MgY4ScOs2 in R-3m by PET-OMat-S (machine-learned potential) → modulus of rigidity (Hill average) 16.65 GPa, Young's modulus (Voigt–Reuss–Hill average) 46.64 GPa, single-crystal elastic constant C11 102.7 GPa, single-crystal elastic constant C12 66.46 GPa, single-crystal elastic constant C13 64.09 GPa, single-crystal elastic constant C33 109.3 GPa
Ga2AlPAs2 in Imm2 by GFN1-xTB (tight binding) → bulk modulus 60 GPa
MgCd2ZnSe4 in P1 by DFT-r2SCAN → CBM effective mass 0.13 mₑ
MnFe3 in P4/mmm by DFT-PBE → net magnetic moment μ 1.86 μB per atom
BaAuTeF in P4/nmm by PET-MAD-S 1.6+D3(BJ) (machine-learned potential) (remark: without LO-TO splitting) → ω_max(Γ) 218 1/cm
GeBi2Te4 in R-3m by rev-vdW-DF2 → DOS within ~0.2 eV of EF 0.269 states/eV per atom
InSc3N4 in P-6m2, +0.75% shear strain between [11-20] and [0001] by r2SCAN+D3(BJ) → harmonic mean of the directional hole effective masses 0.340 mₑ, elastic strain energy 0.291 meV atom⁻¹, stress in shear 0.909 GPa
CdHg2Zn2Te5 in Imm2, +2.25% uniaxial strain along [100] by PET-OMAD-S+D3(BJ) (machine-learned potential) (remark: without LO-TO splitting) → ω_max(Γ) 188 1/cm
Li2CdSiSe4 in I-4, (001) biaxial strain, ε = +2.4% by DFT-PBEsol → calculated Eg (direct) 2.372 eV
MgAl4ZrN6 in Cm by DFT-PBEsol → lattice parameter along the a axis 5.632 Å, cell parameter along the b axis 9.784 Å, lattice constant c 5.003 Å, density ρ 3.704 g/cm³, average nearest-neighbor distance ⟨dNN⟩ 1.913 Å, β (conventional cell) 90.07 deg
BaCoSO in Cmcm, (100) biaxial strain, ε = -1% by DFT-PBE → net magnetic moment μ 0.75 μB per atom
Ni2GeSi in P2_1/m, pressure: 2.5 GPa by PW91 → DOS within ~0.2 eV of EF 0.316 states/eV per atom